r²SCAN run on non-crystalline InGaZnO₄, Zn atom (bonded to 5 O; 3.42 Å from the defect) at an O vacancy (charge 0; the missing O was bonded to 1 In and 2 Zn; nearest metals Zn at 1.9 Å, In at 1.9 Å, Zn at 2.3 Å, Ga at 2.8 Å and Ga at 3.0 Å) (remark: not checked against measurements; a learned potential made the glass; with the core hole its sign may differ) finished: initial-state Zn 1s binding-energy shift (relative to its element's mean in the defect-free film) = 0.11 eV, initial-state Zn 1s binding-energy shift (relative to the same atom without the defect) = 0.07 eV